NaIn2SbO6 (R3)
functional: r²SCAN shifted to the HSE06 gap
refractive index at 589 nm (across c): 1.95
refractive index at 589 nm (along c): 1.93

Cs2NdHoO4 (cesium neodymium holmium oxide) (P-3m1)
functional: r²SCAN shifted to the HSE06 gap
refractive index at 589 nm (across c): 1.98
refractive index at 589 nm (along c): 1.93

Cs2PtPa3O12 (R-3m)
functional: r²SCAN shifted to the HSE06 gap
refractive index at 589 nm (across c): 1.68
refractive index at 589 nm (along c): 1.51

LiSr2NTe (P4/mmm)
functional: r²SCAN shifted to the HSE06 gap
refractive index at 589 nm (across c): 2.65
refractive index at 589 nm (along c): 2.58

Ag6AtCl5 (C2/m)
functional: r²SCAN shifted to the HSE06 gap with spin–orbit coupling
refractive index at 589 nm (nearly perpendicular to the bc plane): 2.33
refractive index at 589 nm (along b): 2.34
refractive index at 589 nm (at 4° from c): 2.37

K2TeBr4 (I4/mmm)
functional: r²SCAN+rVV10 shifted to the HSE06 gap
refractive index at 589 nm (across c): 2.30
refractive index at 589 nm (along c): 1.71

SrLaTiO4 (strontium lanthanum titanium oxide) (Aem2)
functional: r²SCAN+U shifted to the HSE06 gap
refractive index at 589 nm (along a): 1.83
refractive index at 589 nm (along b): 2.76
refractive index at 589 nm (along c): 2.25

RbCaZnBr5 (rubidium calcium zinc bromide) (C2/c)
functional: r²SCAN+rVV10 shifted to the HSE06 gap
refractive index at 589 nm (at 11° from a): 1.76
refractive index at 589 nm (along b): 1.77
refractive index at 589 nm (at 12° from c): 1.78

CrTaO4 (chromium tantalum oxide) (P2/c)
functional: r²SCAN+U shifted to the HSE06 gap
refractive index at 589 nm (along b): 2.22
refractive index at 589 nm (nearly perpendicular to the bc plane): 2.27
refractive index at 589 nm (at 4° from c): 2.29

TlH4Cl (C2/m)
functional: r²SCAN shifted to the HSE06 gap with spin–orbit coupling
refractive index at 589 nm (nearly perpendicular to the bc plane): 1.71
refractive index at 589 nm (along b): 2.01
refractive index at 589 nm (at 7° from c): 2.05

Ca2MnNbO6 (calcium manganese niobium oxide) (P21/c)
functional: r²SCAN+U shifted to the HSE06 gap
refractive index at 589 nm (at 52° from c): 2.26
refractive index at 589 nm (at 39° from a): 2.38
refractive index at 589 nm (at 35° from b): 2.42

Ba4Bi2O9 (barium bismuth oxide) (P-1)
functional: r²SCAN shifted to the HSE06 gap
refractive index at 589 nm (at 30° from a): 2.21
refractive index at 589 nm (at 38° from c): 2.22
refractive index at 589 nm (at 13° from b): 2.26

RbCoBr2F (P21/m)
functional: r²SCAN+U+rVV10 shifted to the HSE06 gap
refractive index at 589 nm (nearly perpendicular to the bc plane): 1.77
refractive index at 589 nm (at 4° from c): 1.81
refractive index at 589 nm (along b): 1.85

MgMn2I6 (magnesium manganese iodide) (C2/m)
functional: r²SCAN+U+rVV10 shifted to the HSE06 gap
refractive index at 589 nm (at 35° from c): 2.16
refractive index at 589 nm (at 49° from a): 2.23
refractive index at 589 nm (along b): 2.23

Sr4Nb2O9 (P1)
functional: r²SCAN shifted to the HSE06 gap
refractive index at 589 nm (at 8° from b): 1.92
refractive index at 589 nm (nearly perpendicular to the ab plane): 1.92
refractive index at 589 nm (nearly perpendicular to the bc plane): 1.96

RbBiGeS4 (P21/c)
functional: r²SCAN+rVV10 shifted to the HSE06 gap
refractive index at 589 nm (nearly perpendicular to the ab plane): 2.56
refractive index at 589 nm (along b): 2.73
refractive index at 589 nm (at 8° from a): 2.77

PbMgSi2O6 (C2/c)
functional: r²SCAN shifted to the HSE06 gap with spin–orbit coupling
refractive index at 589 nm (at 22° from a): 1.86
refractive index at 589 nm (along b): 1.88
refractive index at 589 nm (at 37° from c): 1.94

ScIrF6 (scandium iridium fluoride) (R-3)
functional: r²SCAN shifted to the HSE06 gap with spin–orbit coupling
refractive index at 589 nm (across c): 1.64
refractive index at 589 nm (along c): 1.66

AcSb5O12 (R-3m)
functional: r²SCAN shifted to the HSE06 gap
refractive index at 589 nm (across c): 2.00
refractive index at 589 nm (along c): 1.99

ordered Cd0.8Zn0.2Se (R3m)
functional: r²SCAN+rVV10 shifted to the HSE06 gap
refractive index at 589 nm (across c): 2.69
refractive index at 589 nm (along c): 2.74

Cd(PF6)Cl (P1)
functional: r²SCAN+rVV10 shifted to the HSE06 gap
refractive index at 589 nm (at 35° from b): 1.51
refractive index at 589 nm (at 29° from c): 1.53
refractive index at 589 nm (along a): 1.66

RbAu(SeO4)2 (P-1)
functional: r²SCAN shifted to the HSE06 gap
refractive index at 589 nm (at 55° from b): 1.71
refractive index at 589 nm (at 47° from a): 1.99
refractive index at 589 nm (at 41° from c): 2.02

Tl2YNpSe4 (thallium yttrium neptunium selenide) (P2/m)
functional: r²SCAN+rVV10 shifted to the HSE06 gap
refractive index at 589 nm (along b): 2.67
refractive index at 589 nm (perpendicular to the ab plane): 2.91
refractive index at 589 nm (along a): 3.10

Rb3Er(PO4)2 (P-3m1)
functional: r²SCAN shifted to the HSE06 gap
refractive index at 589 nm (across c): 1.64
refractive index at 589 nm (along c): 1.62

Zn2CrTa2O8 (zinc chromium tantalum oxide) (P-1)
functional: r²SCAN+U shifted to the HSE06 gap
refractive index at 589 nm (at 22° from c): 2.15
refractive index at 589 nm (at 4° from a): 2.18
refractive index at 589 nm (at 38° from b): 2.30

CrSb(PO4)2 (P21/m)
functional: r²SCAN+U shifted to the HSE06 gap
refractive index at 589 nm (at 31° from a): 1.83
refractive index at 589 nm (along b): 1.91
refractive index at 589 nm (at 20° from c): 1.92

Rb3Bi2NpS6 (C2/m)
functional: r²SCAN+rVV10 shifted to the HSE06 gap
refractive index at 589 nm (perpendicular to the ab plane): 2.46
refractive index at 589 nm (at 20° from a): 2.69
refractive index at 589 nm (at 20° from b): 2.69

C29H20CoN2O3P (C2)
functional: r²SCAN+rVV10 shifted to the HSE06 gap
refractive index at 589 nm (along b): 1.80
refractive index at 589 nm (at 5° from c): 1.86
refractive index at 589 nm (nearly perpendicular to the bc plane): 1.88

KLaP2Se6 (P21/c)
functional: r²SCAN+rVV10 shifted to the HSE06 gap
refractive index at 589 nm (along b): 2.65
refractive index at 589 nm (at 10° from a): 2.66
refractive index at 589 nm (nearly perpendicular to the ab plane): 2.82

Rb-Au-Pb compound Rb3AuPb4 (Pmmn)
functional: r²SCAN shifted to the HSE06 gap with spin–orbit coupling
refractive index at 589 nm (along a): 3.07
refractive index at 589 nm (along b): 3.56
refractive index at 589 nm (along c): 3.91

Sn2Sb2Te4S (P-3m1)
functional: r²SCAN+rVV10 shifted to the HSE06 gap
refractive index at 589 nm (across c): 4.84
refractive index at 589 nm (along c): 5.79

FrLaS2 (francium lanthanum sulfide) (R-3m)
functional: r²SCAN+rVV10 shifted to the HSE06 gap
refractive index at 589 nm (across c): 2.29
refractive index at 589 nm (along c): 2.21